Calculated properties

Q: What does optB88-vdW//r2SCAN+rVV10 give for MoO2Cl2 adsorbed on a full inhibitor layer of 3-hexyne (bound by hexyne → C6H9* + H*; 2.6 per nm²), less one molecule per cell, on bare C54-phase TiSi2(001) (1.57 nm² periodic slab model) (remark: not checked against measurements; its electronic state is in doubt; the slab has a lower form)?
A: The energy change on adsorption of the intact molecule (negative if bound) is -4.50 eV.

Q: What does RPBE//r2SCAN+rVV10 give for the reaction InCl3(PEt3)* + PEt3(g) → InCl3(PEt3)2* at a top In atom (originally bonded to 5 O) on In2O3 (bixbyite), (111) surface, no adsorbates (in-plane supercell area: 1.78 nm2) (remark: not checked against measurements; a state may be metastable)?
A: The ΔE of ligand uptake is 0.59 eV.

Task: estimate the r2SCAN-D4//ωB97X-D3(BJ) result for the reaction of TiCl4 with HCOOH to form Ti(HCOO)Cl3 and HCl in the gas phase (remark: the same calculation in ωB97M-V missed its lab check on transition metals' reaction enthalpies).
Answer: ΔH_rxn at 298 K 18.9 kJ/mol

Q: What does r2SCAN + T-matrix and Boltzmann transport give for silicon-site zirconium in zincblende GeSi in F-43m (RTA at 300 K, ordered configuration, 1×10²⁰ cm⁻³ neutral defects, Zr displaced from the lattice site on relaxation) (remark: this method missed its lab check; the real, disordered material conducts heat much less well)?
A: The phonon frequency at 50% thermal conductivity accumulation is 1.2 THz and the phonon mean free path Λ corresponding to a normalized cumulative thermal conductivity of 50% is 920 nm.

Q: What does scalar-relativistic CCSD(T) give for a free pair of neutral indium and bismuth atoms (lowest state found, head-on (180° c.m. scattering), c.m. energies) (remark: not checked against measurements)?
A: The minimum internuclear distance at a collision energy of 300 eV is 1.041 angstrom.

Q: What does transition-state theory on optB88-vdW//r2SCAN+rVV10 give for bis(acetylacetonato)dioxomolybdenum adsorbed on a full inhibitor layer of (dimethylamino)trimethylsilane (bound by SiMe3(NMe2) → SiC5H14N* + ½ H2; 2.0 per nm²), less one molecule per cell, on Mo(110) (clean surface) (supercell area 1.54 nm², p_gas = 10 Pa) (remark: not checked against measurements; its electronic state is in doubt; with estimated vibrations)?
A: The log10 of the fractional coverage of physisorbed or chemisorbed intact molecules in equilibrium with the gas at 250 °C, not counting reactions is 0.0.

Task: estimate the PBEsol result for Si-doped CaTiO3 perovskite (1 Si replacing Ti per 8 f.u.) (sp. gr. P-1, zero applied stress, pseudo-cubic basis with c ≥ b ≥ a) (remark: the same calculation in PBEsol on the r2SCAN+rVV10 structure missed its lab check).
Answer: optical dielectric constant along the a axis 6.00, b-axis optical permittivity 5.99 and ε∞ along c 6.00

Task: estimate the r2SCAN+rVV10 result for an unsupported 7-cation-layer ZrO2 (210) slab cleaved from the antipolar Pbca phase (Miller indices referred to a 10.1 × 5.3 × 5.1 Å cell, clean surface) (remark: the same calculation in HSE06 missed its lab check; the k-mesh can miss a band edge).
Answer: ionization energy from the bulk VBM at the surface with the higher vacuum level 6.38 eV and bulk-based ionization potential (IP) of the surface with lower E_vac 6.25 eV

Task: estimate the PBEsol on r2SCAN+rVV10 geometries result for a wurtzite-phase AlN (0001) layer between two grounded Si-terminated CoSi2 (111) contacts (monodomain film of 8 cation layers, CoSi2 in the fluorite structure strained to match it, abrupt interfaces) (remark: not checked against measurements; an electrode reconstructed).
Answer: E⊥ in the film (normal to the film plane, negative if opposing P) 2.5 MV/cm

Task: estimate the ωB97M-V//ωB97X-D3(BJ) result for the gas-phase dissociative electron attachment e⁻ + W(CO)2(N2) → W(CO)(N2)⁻ + CO (remark: not checked against measurements; spin-contaminated).
Answer: thermodynamic threshold energy at 0 K 0.99 eV

Q: What does r2SCAN on HSE06 geometries give for a vacancy of O next to a vacancy of O in Si2N2O in Cmc21 (charge -1, spin 1/2, about Cs symmetry, nucleus: Si with 1 O at 1.64 Å and 3 N at 1.72 to 1.73 Å, 3.07 Å from the atom with the most spin, mean of 2 alike) (remark: the isotropic part lacks core polarization)?
A: The ²⁹Si isotropic hf coupling (Axx + Ayy + Azz)/3 is -60.9 MHz and the ²⁹Si dipolar hyperfine coupling T (A∥ = a_iso + 2T) is -2.42 MHz.

Task: estimate the ωB97M-V/SMD//B3LYP-D4 with 12 explicit outer waters result for the monocation [FeF(H2O)5]⁺ in water solution (octahedral, S = 2).
Answer: sum of IAO charges on the outer-shell water molecules 0.22 e

Q: What does r2SCAN+rVV10 give for the reaction Mo(C6H6)2 → C12H11Mo* + H* (by C-H scission) at a full inhibitor layer of bis(dimethylamino)dimethylsilane (bound by SiMe2(NMe2)2 → SiC4H12N* + C2H6N*; 1.3 per nm²), less one molecule per cell, on W(110) (clean surface) (1.48 nm² periodic slab model) (remark: not checked against measurements)?
A: The energy barrier with respect to the adsorbed state is 0.36 eV.

Q: What does PBEsol + harmonic transition-state theory on rescaled r2SCAN geometries and vibrations give for B_i diffusion in Ir in Fm-3m (exposed to B2H6 and H2 at 1 bar each, extrapolated from infinite dilution, ignoring compound formation) (remark: the same calculation in r2SCAN missed its lab check on diffusivities; beyond the dilute limit, so only a formal value)?
A: The common logarithm of the permeability coefficient in atoms per metre per second at 800 °C is 12.1.

Q: What does HSE06 give for arsenic-site magnesium in α-As2Te3 (4i Wyckoff site, 6 Te neighbours, mean distance 2.88 Å)?
A: The Mg–Te nearest-neighbour bond length for charge -1 is 2.85 angstrom and the off-center distance of the Mg dopant, charge state -1 is 0.06 angstrom.

Q: What does r2SCAN give for germanium (space group Fd-3m) substitutionally doped with aluminum to 3.4×10²⁰ atoms/cm³ (0.781 atomic percent) (periodic array of neutral dopants, at the undoped r2SCAN lattice, conduction band edge taken at L) (remark: not checked against measurements)?
A: The spin-orbit-induced change in the band-filling energy Ev − EF of the undoped host at equivalent rigid-band hole doping is 0.088 eV.